Simulation summary

Compound; Space group; Functional; Computed E_gap [eV]; measured
Mn₃Ni₁₀O₁₆; C2/m, No. 12; r²SCAN+U; 1.67; -
arsenolite (As4O6); Fd-3m; r2SCAN meta-GGA; 4.55; band gap 4.0 eV (senarmontite type)
Ta₅₂GaSe₂₇; P1, No. 1; r²SCAN+D4; 0.00; -
Cu₂Hf₄LiSi₄P₂Se₂Cl; I4/mmm, No. 139; r²SCAN+rVV10; 0.00; -
Ti₁₃Ge₂O₃₀; Pmmm, No. 47; r2SCAN meta-GGA; 1.26; -
Pt2InS3; P-3m1; HSE06 hybrid DFT; 0.21; -
BeF₂ (beryllium fluoride); C2/m, No. 12; HSE06 hybrid DFT; 10.54; -
KBa₂₃Bi₁₅O₆₄S; R3m, No. 160; HSE06 hybrid DFT; 2.98; -